Calculated properties

Si on Ga's site with added H near the interface of Al2O3 on GaN(0001), 6.1 Å deep in GaN, interface 1, Ga-face (0001) GaN/Al2O3 by r2SCAN (remark: one site in one model; the passivant doesn't stay bonded at the defect; not checked against measurements) -> defect passivation energy with a reservoir of H2 molecules and a mid-gap Fermi level in GaN (negative for an exothermic reaction) 1.31 eV
N_Si + H near the Si2N2O/Si(001) interface, depth in Si = 3.9 Å, relative to interface 1 by r2SCAN (remark: one site in one model; an unsure charge correction; not checked against measurements) -> ΔE_pass (molecular H2 reference, EF at Si midgap, negative if exothermic) -1.84 eV
O dangling bond (backed by one Si) with added H near the interface of amorphous SiO2 on monolayer MoS2, within non-crystalline SiO2, 0.7 Å from interface no. 2 by HISS (remark: one site in one model; includes a wider rearrangement of the stack; a lower structure may be missing; the same calculation in HSE06 missed its lab check) -> passivation reaction energy (exothermic negative), exchanging atoms with H2 gas molecules, Fermi level at mid-gap of monolayer MoS2 -2.61 eV
O vacancy with 2 added H atoms near the amorphous ZrO2/amorphous Al2O3 interface, within non-crystalline Al2O3, 0.1 Å from interface no. 1 by HSE06 (remark: one site in one model; the defect moves or rebonds away from this site; a lower structure may be missing; the passivant doesn't stay bonded at the defect; its depth differs with its charge; not checked against measurements) -> passivation energy with respect to molecular H2 for EF at midgap of amorphous ZrO2 (exothermic < 0) -0.48 eV
(Si2O)≡Si• + H near the interface of Hf0.5Zr0.5O2/SiO2 on Si(001), 0.5 Å from the bottom SiO2/Si(001) interface (interface 4), on the Si side by HSE06 (remark: one site in one model; a lower structure may be missing; this method missed its lab check) -> ΔE_pass (molecular H2 reference, EF at Si midgap, negative if exothermic) -1.37 eV
nitrogen-vacancy–hydrogen complex near the interface of SiO2-capped polar GaN, 5.9 Å deep in GaN, interface 2, N-face (000-1) GaN/SiO2 by HSE06 (remark: one site in one model; the passivant doesn't stay bonded at the defect; not checked against measurements) -> defect passivation energy with a reservoir of H2 molecules and a mid-gap Fermi level in GaN (negative for an exothermic reaction) 0.15 eV
oxygen vacancy with H added, close to the interface between Al2O3 and 4H-SiC(0001), 0.8 Å into the a-Al2O3 from interface 1, (0001) Si face of 4H-SiC in contact with Al2O3 by HSE06 (remark: one site in one model; includes a wider rearrangement of the stack; not checked against measurements) -> passivation energy E_pass vs. H2 molecules at EF = Ev + Eg/2 of 4H-SiC (exothermic if negative) -1.05 eV
S on As's site with added H near the interface of Al2O3 on As-terminated In0.5Ga0.5As(001), in the In0.5Ga0.5As, 4.0 Å away from interface 1 with Al2O3, top (001) face, arsenic termination by HISS (remark: one site in one model; not checked against measurements) -> defect passivation energy with a reservoir of H2 molecules and a mid-gap Fermi level in In0.5Ga0.5As (negative for an exothermic reaction) 0.39 eV
dangling bond on a Si atom bonded to three O, with H added, near the interface of SiO2 on Si(110) in model no. 2, within non-crystalline SiO2, 3.5 Å from interface no. 1 by HSE06 (remark: one site in one model; a lower structure may be missing; this method missed its lab check) -> ΔE_pass (molecular H2 reference, EF at Si midgap, negative if exothermic) -1.70 eV
Si vacancy with added 4 H near the interface of pseudomorphic Si0.75Ge0.25 on Si(001), within Si0.75Ge0.25, 3.4 Å from interface no. 1 by HSE06 (remark: one site in one model; not checked against measurements) -> defect passivation energy with a reservoir of H2 molecules and a mid-gap Fermi level in Si0.75Ge0.25 (negative for an exothermic reaction) -2.65 eV
S vacancy with 2 H atoms added near the interface between amorphous Al2O3 and monolayer MoS2, at a depth of 1.5 Å in single-layer MoS2 from interface 1 by r2SCAN+rVV10 (remark: one site in one model; not checked against measurements) -> passivation reaction energy (exothermic negative), exchanging atoms with H2 gas molecules, Fermi level at mid-gap of monolayer MoS2 -1.47 eV